Crystal  Case  Theory  Remark  Result
OH⁻-induced splitting of Ge(GeH₃)(SiH₃)(OH)-SiH₃ (SiGe model cluster) at its Ge–Si bond under aqueous conditions  with 3 extra explicit water molecules and 1 M etchant, via a direct route with no adduct, other than the lowest route identified  PBE0-D3(BJ)/SMD//B3LYP-D4  this method missed its lab check; rough, as a constrained structure stands in for a saddle; ωB97M-V's barriers for Ge and SiGe are far above those from measured etch rates  Gibbs energy barrier at 25 °C (largest rise from the reactants or any minimum reached first) 94.3 kJ/mol
oxidation of the Ge–H bond in the germanium cluster model GeH(GeH₃)F-H by HO₂⁻ in water  explicit solvation by 3 extra waters, 1 molar etchant, oxidation in more than one elementary step  ωB97M-V/SMD//B3LYP-D4  this method missed its lab check; probably too high, as this functional overestimates saddles with a long O-O bond; ωB97M-V's barriers for Ge and SiGe are far above those from measured etch rates  Gibbs energy barrier at 25 °C (largest rise from the reactants or any minimum reached first) 121.6 kJ/mol; log10 of the Eyring rate per bond in s⁻¹ (25 °C, 1 mol/L of etchant) -8.5; log10 of the second-order Eyring rate constant per bond in L mol⁻¹ s⁻¹ (25 °C, dilute limit) -6.2
aqueous acid attack by H₃O⁺ on cluster-modeled SiO₂ (SiF₃-OSi(OH)₃) with hydrolytic Si-O bond rupture  3 additional explicit water molecules, 1 M etchant, associative pathway, not the lowest path found  PBE0-D3(BJ)/SMD//B3LYP-D4  this method missed its lab check; probably too high, as the hydronium must stay beside the bond  Gibbs energy barrier at 25 °C (largest rise from the reactants or any minimum reached first) 76.6 kJ/mol
aqueous-phase reaction of H₃PO₄ with SiH(OH)₂–OSiH₃ (hydrogen silsesquioxane cluster model) that breaks the Si–O bond  plus 3 explicit H2O, etchant conc. 1 M, proceeding associatively  ωB97M-V/SMD//B3LYP-D4  this method missed its lab check  Gibbs energy barrier at 25 °C (largest rise from the reactants or any minimum reached first) 71.2 kJ/mol; log10 of the Eyring rate per bond in s⁻¹ (25 °C, 1 mol/L of etchant) 0.3; log10 of the second-order Eyring rate constant per bond in L mol⁻¹ s⁻¹ (25 °C, dilute limit) 0.3
the aqueous cleavage of the Si-H bond of Si(OSiH3)3-H (a cluster model of silicon's native oxide) by OH⁻  3 further explicit waters, etchant at 1 mol/L, associative path  DLPNO-CCSD(T)/CBS//B3LYP-D4 plus ωB97M-V/SMD solvation  this method missed its lab check  Gibbs energy barrier at 25 °C (largest rise from the reactants or any minimum reached first) 58.9 kJ/mol; log10 of the Eyring rate per bond in s⁻¹ (25 °C, 1 mol/L of etchant) 2.5
the aqueous cleavage of the Si-H bond of Si(GeH3)F2-H (a cluster model of SiGe) by water  3 further explicit waters, in pure water, an alternative to the lowest path found, associative path  PBE0-D3(BJ)/SMD//B3LYP-D4  this method missed its lab check; rough, as a constrained structure stands in for a saddle  Gibbs energy barrier at 25 °C (largest rise from the reactants or any minimum reached first) 61.3 kJ/mol
the aqueous cleavage of the Ga-As bond of GaCl2(H2O)-AsH2 (a cluster model of GaAs) by HCl  3 further explicit waters, etchant at 1 mol/L, its parts already together, an alternative to the lowest path found, a path on which the metal first binds the new group  LC-ωPBE-D3(BJ)/SMD//B3LYP-D4  this method missed its lab check; the vibrations don't confirm a saddle; the metal has fewer neighbors than in many solids, so may react far more easily than its film; the metal may hold too few waters; ωB97M-V's barriers on metals are below measured ones  Gibbs energy barrier at 25 °C (largest rise from the reactants or any minimum reached first) 25.4 kJ/mol
aqueous cleavage of the Zn-O bond of Zn(OH)(H2O)2-OIn(OH)2(H2O) (a cluster model of an oxide of In, Ga, Zn or Sn, such as IGZO or ITO) by oxalic acid  pathway with the entering group first bound to the metal, at 1 M etchant with 3 more explicit waters  ωB97M-V/C-PCM//B3LYP-D4  this method missed its lab check; rough, as its top isn't a saddle; the metal has fewer neighbors than in many solids, so may react far more easily than its film; the metal may hold too few waters; ωB97M-V's barriers on metals are below measured ones; forms with a further bridge, which can be much lower, were left out  Gibbs energy barrier at 25 °C (largest rise from the reactants or any minimum reached first) 54.7 kJ/mol; log10 of the Eyring rate per bond in s⁻¹ (25 °C, 1 mol/L of etchant) 3.2
HF-mediated In–P bond scission in the InP model cluster InCl₂(H₂O)-PH₂ in water  pathway other than the lowest located, new ligand first coordinates at the metal center, 3 additional waters treated explicitly, 1 molar etchant  ωB97M-V/C-PCM//B3LYP-D4  this method missed its lab check; rough, as a constrained structure stands in for a saddle; the metal has fewer neighbors than in many solids, so may react far more easily than its film; the metal may hold too few waters; ωB97M-V's barriers on metals are below measured ones  Gibbs energy barrier at 25 °C (largest rise from the reactants or any minimum reached first) 70.5 kJ/mol
water-induced Si–Ge bond scission in aqueous Si(GeH₃)(OH)₂-GeH₃ (a molecular model of SiGe)  3 additional explicit water molecules, pure water, associative mechanism  ωB97M-V/C-PCM//B3LYP-D4  this method missed its lab check; ωB97M-V's barriers for Ge and SiGe are far above those from measured etch rates  Gibbs energy barrier at 25 °C (largest rise from the reactants or any minimum reached first) 81.4 kJ/mol; log10 of the Eyring rate per bond in s⁻¹ (25 °C, in pure water) -1.5
aqueous-phase Si–O bond scission by H₃PO₄ in the Si model cluster SiH(SiH₃)₂-OH  3 additional explicit water molecules, 1 M etchant, associative pathway, not the lowest path found  ωB97M-V/SMD//B3LYP-D4  this method missed its lab check; rough, as a constrained structure stands in for a saddle  Gibbs energy barrier at 25 °C (largest rise from the reactants or any minimum reached first) 58.3 kJ/mol
aqueous cleavage of the Si-O bond of Si(CH3)2-O in the ring Si(CH3)2O(SiH2O)2 (a cluster model of a low-k organosilicate) by water  3 additional explicit water molecules, pure water, direct pathway without an adduct  ωB97M-V/SMD//B3LYP-D4  this method missed its lab check  Gibbs energy barrier at 25 °C (largest rise from the reactants or any minimum reached first) 131.5 kJ/mol; log10 of the Eyring rate per bond in s⁻¹ (25 °C, in pure water) -10.2
Si–N bond cleavage in SiF₃-N(SiH₃)₂ (a silicon nitride cluster model) by HF₂⁻ with NH₄⁺ in aqueous solution  explicit solvation by 3 extra waters, 1 molar etchant in preassociated form, associative channel, distinct from the lowest channel identified  ωB97M-V/SMD//B3LYP-D4  this method missed its lab check; rough, as a constrained structure stands in for a saddle; ωB97M-V's Si-N barriers are far below those from measured etch rates  Gibbs energy barrier at 25 °C (largest rise from the reactants or any minimum reached first) 32.1 kJ/mol
the aqueous cleavage of the Si-P bond of SiH2(OH)-PH2 (a cluster model of phosphorus-doped silicon) by water  3 further explicit waters, in pure water, associative path  ωB97M-V/SMD//B3LYP-D4  this method missed its lab check  Gibbs energy barrier at 25 °C (largest rise from the reactants or any minimum reached first) 99.1 kJ/mol; log10 of the Eyring rate per bond in s⁻¹ (25 °C, in pure water) -4.6
H₃PO₄-assisted hydrolysis of the Ge–Ge bond in the germanium cluster model Ge(GeH₃)(OH)₂-GeH₃ in aqueous solution  with 3 extra explicit water molecules and 1 M etchant, via a direct route with no adduct, other than the lowest route identified  PBE0-D3(BJ)/SMD//B3LYP-D4  this method missed its lab check; ωB97M-V's barriers for Ge and SiGe are far above those from measured etch rates  Gibbs energy barrier at 25 °C (largest rise from the reactants or any minimum reached first) 135.0 kJ/mol
the aqueous cleavage of the Si-O bond of Si(CH2SiH3)(OH)2-OSiH3 (a cluster model of a low-k film or a silane's monolayer) by acid hydrolysis with H3O⁺  3 further explicit waters, etchant at 1 mol/L, associative path  r²SCAN-D4/SMD//B3LYP-D4  this method missed its lab check; probably too high, as the hydronium must stay beside the bond  Gibbs energy barrier at 25 °C (largest rise from the reactants or any minimum reached first) 96.4 kJ/mol; log10 of the Eyring rate per bond in s⁻¹ (25 °C, 1 mol/L of etchant) -4.1
the aqueous cleavage of the Si-Si bond of SiH2(SiH3)-SiH3 (a cluster model of silicon) by HO2⁻ (keeping its O-O bond)  3 further explicit waters, etchant at 1 mol/L, associative path  LC-ωPBE-D3(BJ)/SMD//B3LYP-D4  this method missed its lab check; rough, as its top isn't a saddle  Gibbs energy barrier at 25 °C (largest rise from the reactants or any minimum reached first) 84.2 kJ/mol; log10 of the Eyring rate per bond in s⁻¹ (25 °C, 1 mol/L of etchant) -2.0
the aqueous oxidation of the Si-Ge bond of SiH2(GeH3)-GeH3 (a cluster model of SiGe) by peracetic acid with HF  3 further explicit waters, etchant at 1 mol/L, its parts already together, one-step oxidation  r²SCAN-D4/SMD//B3LYP-D4  this method missed its lab check; ωB97M-V's barriers for Ge and SiGe are far above those from measured etch rates  Gibbs energy barrier at 25 °C (largest rise from the reactants or any minimum reached first) 81.5 kJ/mol; log10 of the Eyring rate per bond in s⁻¹ (25 °C, 1 mol/L of preassociated etchant) -1.5
H₃PO₄-assisted hydrolysis of the Si–N bond in the silicon nitride cluster model Si(OH)₃-NH₂ in aqueous solution  plus 3 explicit H2O, etchant conc. 1 M, proceeding associatively  ωB97M-V/C-PCM//B3LYP-D4  this method missed its lab check; ωB97M-V's Si-N barriers are far below those from measured etch rates  Gibbs energy barrier at 25 °C (largest rise from the reactants or any minimum reached first, even off the path) 53.8 kJ/mol; log10 of the Eyring rate per bond in s⁻¹ (25 °C, 1 mol/L of etchant) 3.4
aqueous oxidation of the Si-H bond of SiH-H on an edge of a ten-atom cage cut from silicon and capped with H, as on a (100) face (a cluster model of silicon) by HO2⁻  explicit solvation by 3 extra waters, 1 molar etchant, oxidation in more than one elementary step  LC-ωPBE-D3(BJ)/SMD//B3LYP-D4  this method missed its lab check  Gibbs energy barrier at 25 °C (largest rise from the reactants or any minimum reached first) 100.2 kJ/mol; log10 of the Eyring rate per bond in s⁻¹ (25 °C, 1 mol/L of etchant) -4.8
OH⁻-induced splitting of Ge(OH)₃-OGeH₃ (GeO₂ model cluster) at its Ge–O bond under aqueous conditions  plus 3 explicit H2O, etchant conc. 1 M, proceeding associatively  ωB97M-V/SMD//B3LYP-D4  this method missed its lab check  Gibbs energy barrier at 25 °C (largest rise from the reactants or any minimum reached first) 39.2 kJ/mol; log10 of the Eyring rate per bond in s⁻¹ (25 °C, 1 mol/L of etchant) 5.9
the aqueous cleavage of the Si-C bond of SiF3-CH3 (a cluster model of a low-k organosilicate) by NH2O⁻  3 further explicit waters, etchant at 1 mol/L, associative path  ωB97M-V/SMD//B3LYP-D4  this method missed its lab check  Gibbs energy barrier at 25 °C (largest rise from the reactants or any minimum reached first) 123.8 kJ/mol; log10 of the Eyring rate per bond in s⁻¹ (25 °C, 1 mol/L of etchant) -8.9; log10 of the second-order Eyring rate constant per bond in L mol⁻¹ s⁻¹ (25 °C, dilute limit) 1.3
aqueous cleavage of the Si-C bond of SiF-CH2 at a corner of the cage Si4(CH2)6, whose other corners bear H (a cluster model of SiC) by water  competing associative path, not the lowest found, 3 extra explicit waters, pure water  ωB97M-V/C-PCM//B3LYP-D4  this method missed its lab check  Gibbs energy barrier at 25 °C (largest rise from the reactants or any minimum reached first) 201.4 kJ/mol
the aqueous cleavage of the Si-N bond of Si(NH2)-NH at a corner of the cage Si4(NH)6, whose other corners bear H (a cluster model of silicon nitride) by acid hydrolysis with H3O⁺  3 further explicit waters, etchant at 1 mol/L, an alternative to the lowest path found, direct path with no adduct  ωB97M-V/SMD//B3LYP-D4  this method missed its lab check; ωB97M-V's Si-N barriers are far below those from measured etch rates  Gibbs energy barrier at 25 °C (largest rise from the reactants or any minimum reached first) 16.9 kJ/mol
aqueous oxidation of the Si-Si bond of Si(OH)-Si under the dimer of a nine-atom cage cut from Si(100) and capped with H (a cluster model of silicon) by HO2⁻  explicit solvation by 3 extra waters, 1 molar etchant, oxidation in more than one elementary step  ωB97M-V/C-PCM//B3LYP-D4  this method missed its lab check  Gibbs energy barrier at 25 °C (largest rise from the reactants or any minimum reached first) 30.1 kJ/mol; log10 of the Eyring rate per bond in s⁻¹ (25 °C, 1 mol/L of etchant) 7.5
hydrolytic cleavage of the Si–H bond in Si(OH)F₂-H in liquid water  competing associative path, not the lowest found, 3 extra explicit waters, pure water  LC-ωPBE-D3(BJ)/SMD//B3LYP-D4  this method missed its lab check  Gibbs energy barrier at 25 °C (largest rise from the reactants or any minimum reached first) 76.1 kJ/mol
the aqueous cleavage of the Si-O bond of Si(OH)3-OZr(OH)3 (a cluster model of a silicate of Zr) by water  3 further explicit waters, in pure water, associative path  ωB97M-V/SMD//B3LYP-D4  this method missed its lab check; the metal has fewer neighbors than in many solids, so may react far more easily than its film; the metal may hold too few waters; forms with a further bridge, which can be much lower, were left out  Gibbs energy barrier at 25 °C (largest rise from the reactants or any minimum reached first) 77.7 kJ/mol; log10 of the Eyring rate per bond in s⁻¹ (25 °C, in pure water) -0.8
the aqueous cleavage of the Si-O bond of Si(OH)2-O in the ring Si(OH)2O(Si(OH)2O) (a cluster model of strained SiO2) by HF2⁻  3 further explicit waters, etchant at 1 mol/L, associative path  LC-ωPBE-D3(BJ)/SMD//B3LYP-D4  this method missed its lab check  Gibbs energy barrier at 25 °C (largest rise from the reactants or any minimum reached first) 23.1 kJ/mol; log10 of the Eyring rate per bond in s⁻¹ (25 °C, 1 mol/L of etchant) 8.8
HF-mediated Zr–O bond scission in the ZrO₂ model cluster Zr(OH)₃-OZr(OH)₃ in water  pathway other than the lowest located, new ligand first coordinates at the metal center, 3 additional waters treated explicitly, 1 molar etchant  ωB97M-V/C-PCM//B3LYP-D4  this method missed its lab check; the metal has fewer neighbors than in many solids, so may react far more easily than its film; the metal may hold too few waters; ωB97M-V's barriers on metals are below measured ones; forms with a further bridge, which can be much lower, were left out  Gibbs energy barrier at 25 °C (largest rise from the reactants or any minimum reached first) 66.2 kJ/mol
Si–N bond cleavage by aqueous H₂PO₄⁻ in the silicon nitride cluster model SiF₃-NHSiH₃  3 additional explicit water molecules, 1 M etchant, associative pathway, not the lowest path found  r²SCAN-D4/SMD//B3LYP-D4  this method missed its lab check; ωB97M-V's Si-N barriers are far below those from measured etch rates  Gibbs energy barrier at 25 °C (largest rise from the reactants or any minimum reached first) 34.7 kJ/mol
In–P oxidation by H₂O₂(aq) in InP modeled as the In(OH)₂(H₂O)-PH₂ cluster  3 additional explicit water molecules, 1 M etchant, stepwise oxidation, alternative to the lowest pathway found  ωB97M-V/SMD//B3LYP-D4  this method missed its lab check; probably too high, as this functional overestimates saddles with a long O-O bond; the metal has fewer neighbors than in many solids, so may react far more easily than its film; the metal may hold too few waters; ωB97M-V's barriers on metals are below measured ones  Gibbs energy barrier at 25 °C (largest rise from the reactants or any minimum reached first) 136.2 kJ/mol
the aqueous cleavage of the Si-Si bond of Si(SiH3)2F-SiH3 (a cluster model of silicon) by OH⁻  3 further explicit waters, etchant at 1 mol/L, associative path  DLPNO-CCSD(T)/CBS//B3LYP-D4 plus ωB97M-V/SMD solvation  this method missed its lab check; rough, as its top isn't a saddle  Gibbs energy barrier at 25 °C (largest rise from the reactants or any minimum reached first) 26.9 kJ/mol; log10 of the Eyring rate per bond in s⁻¹ (25 °C, 1 mol/L of etchant) 8.1